cubic SrCa$_{3}$O$_{4}$ [Pm$\bar{3}$m]; a calculation of effective masses (r2SCAN on HSE06's structure, without spin-orbit coupling); m*$_{DOS}$,e: 1.32 m_0; m*$_{DOS}$,h: 4.53 m_0; avg. m$_{h}$*: 1.26 m_0; smallest splitting between the lowest and next conduction bands near the conduction band minimum: 0.00 eV; minimum directional electron effective mass: 0.57 m_0; heaviest principal electron mass: 0.57 m_0